| Compound | Symmetry | Case | Functional | Remark | Result |
|---|---|---|---|---|---|
| Ba₂CoAgN | P4/mmm | Zn substitutional on Co, substitution level 1/6 | PBEsol | doubtful: the cells may differ in a second way, such as a distortion that only some of them made, so their differences needn't come from the stated change | energy of substitution 0.96 eV |
| CuZnOS (112̄0) | P3m1 | slab thickness = 10.0 Å | r²SCAN | - | E_vac − EF 5.73 eV |
| Ti₄RhPd | P4/mmm | neutral Rh antisite on the Ti site (next to 4 Pd, 1 Rh and 9 Ti), periodic cell with 54 atoms | r²SCAN | - | average DOS within approximately ±0.4 eV of the Fermi level 0.691 states/eV per atom |
| Pd₂Co₂Ni₂Ge₃ | Amm2 | - | SevenNet-0 (machine-learned potential) | - | volume 13.2 Å³ per atom |
| Li9SiGe2 | Immm | - | PBEsol | - | mass density 2.212 g cm⁻³; mean distance to the closest neighbouring atom 2.666 Å; cell parameter a 4.366 Å; c-axis lattice parameter 13.09 Å; average distance from Si to its 8 nearest neighbors 2.666 Å |
| CaLa₄Te₅ | I4/mmm | neutral La vacancy (site 1 of 2), supercell size: 50 atoms, reference: pure elements | r²SCAN | doubtful | E_f 1.46 eV |
| Ag4Zn4AlGa3Te12 | P1 | - | r2SCAN+D4+SOC | - | electron effective mass 0.09 m_0 |
| MgScHfFe | P4mm | - | r2SCAN+rVV10 | - | volume 19.1 Å³ per atom |
| CaLa₂Si₂ | P4/mbm | Ge substitutional on Si, substitution level 1/12 | r²SCAN | - | energy of substitution -0.35 eV |
| V₂CrMn (110) | Fm3̄m | slab thickness = 4.0 Å | HSE06 | - | E_vac − EF 4.58 eV |
| Ga3NPAs | Imm2 | (010) surface, 7.4 Å film | HSE06 | - | calculated bandgap 0.79 eV |
| La₂TaN₃O | Immm | neutral Ta vacancy, periodic cell with 35 atoms | r²SCAN | - | mean outward NN displacement Δr around the defect 0.099 Å; largest displacement of a host atom 0.224 Å |